{"compound": "rhombohedral RbGdSe2", "space_group": "R-3m, #166", "system": "(10-11) facet, terminated by a half layer of Rb over Se", "method": "r2SCAN+rVV10", "isotropic part of the surface stress tensor (positive for tension) [N/m]": 0.4}